First-principles data

| Formula | Symmetry | Case | Method | Remark | Formation energy for EF in the middle of the band gap [eV] | q minimizing the formation energy E_f(q) at EF = Eg/2 above the VBM [e] | E_f(q = +4, EF = E_VBM) [eV] | E_f(q = +2, EF = E_VBM) [eV] |
|---|---|---|---|---|---|---|---|---|
| rhombohedral Bi3SbTe6 | No. 166 | Si in an interstitial position (Si(i)), chemically ordered alloy, elemental reservoirs (Δμi = 0 for all species) | HSE06 | a lower state may be missing; not checked against measurements | 1.43 | 4 | -0.01 | 0.80 |